- Li3Cd2VO6 (lithium cadmium vanadium oxide) [C2/m]: PBE+U a-axis length 5.460 Å, b-axis lattice constant 9.906 Å, c-axis length 5.180 Å, lattice angle β of the conventional cell 108.5 deg
- RbSn2P3O12 [R-3]: DFT-PBEsol effective mass of electrons 0.53 m_0
- KLiSnN2 (potassium lithium tin nitride) [P-4m2], +1% (100) biaxial strain, out-of-plane dimension fixed: DFT-PBEsol hole effective mass m_h* harmonically averaged over directions 1.837 m_0, E_strained − E_unstrained 1.184 meV per atom, mean in-plane stress (negative in compression) 1.309 GPa
- Cd2InP [Cmcm]: MACE-MPA-0 (machine-learned potential) E_f 0.06 eV/atom
- hafnium germanate (HfGeO4) [P-421m]: DFT-PBEsol elastic modulus C33 477.3 GPa, elastic modulus C44 117.1 GPa, Poisson's ratio from the Hill-averaged bulk and shear moduli 0.279, speed of sound (longitudinal, polycrystalline) 6.861 km s⁻¹, transverse wave speed c_T in a polycrystalline solid 3.799 km s⁻¹, Debye temperature from elastic constants 568.7 K
- Mo3S4Te2, two-dimensional crystal, uniaxial strain of -0.8% parallel to the shortest primitive vector: DFT-PBEsol in-plane transverse strain 0.175 %
- KLaHf2O6 (potassium lanthanum hafnium oxide) [Fm-3m]: LDA+U G_VRH 104.0 GPa, VRH Young's modulus 263.9 GPa, elastic modulus C11 404.2 GPa, elastic modulus C12 83.38 GPa, elastic modulus C44 77.23 GPa
- intermetallic CoNiSn4 [R-3m]: DFT (LDA) density of states within about 0.2 eV of the Fermi energy 0.389 states/eV per atom